Calculated properties

Compound  Space group  Theory  Volume per atom [Å³/atom]
O₈TiZr₃  Amm2  r2SCAN meta-GGA  11.0